r2SCAN molecular dynamics run on F/Al(110) at a coverage of 13.3 atoms/nm², recoil ejection of F from the surface, kick along the outward normal to the F atom, which has 1 F-Al bond to the surface and is outermost, 0.90 nm² cell at 0 K, one trajectory after a recoil of 9.392 eV finished: spin moment inside the atomic spheres of the fluorine at 59.7 fs = 0.43 Bohr magnetons
r2SCAN molecular dynamics run on monoclinic HfO₂(001) after fluorination, with 7.6 bridging F per nm², recoil ejection of F from the surface, kick 50° from the outward normal at a random open azimuth to the F atom, which has 2 F-Hf bonds to the surface and is outermost, 1.06 nm² cell at 0 K, one trajectory after a recoil of 13.85 eV finished: spin moment inside the atomic spheres of the fluorine at 6.95 fs = 0.00 Bohr magnetons, spin moment inside the atomic spheres of the fluorine at 14.51 fs = 0.00 Bohr magnetons, spin moment inside the atomic spheres of the fluorine at 22.83 fs = 0.00 Bohr magnetons, spin moment inside the atomic spheres of the fluorine at 32.76 fs = 0.00 Bohr magnetons, spin moment inside the atomic spheres of the fluorine at 43.23 fs = 0.00 Bohr magnetons, spin moment inside the atomic spheres of the fluorine at 54.14 fs = 0.28 Bohr magnetons